First-principles data

When a surface Hf atom (bonded to 3 O and 3 F; 2.7 Å below the adsorbate-free surface's top heavy atom) beside intact adsorbed H2O2 on amorphous HfO$_{2}$ with 6.7 F atoms/nm² (surface coverage 0.84 nm⁻²) is calculated with HSE06 ΔSCF on r2SCAN+rVV10 geometries (remark: its lab check passed, but had no case like this; one small patch, and a learned potential made the glass; the surface is metastable, as it has a lower form; a bond of the surface opens; less sure for a transition metal in a compound), the core-level Hf 4f7/2 binding-energy shift (relative to the substrate's own line) is 0.92 eV.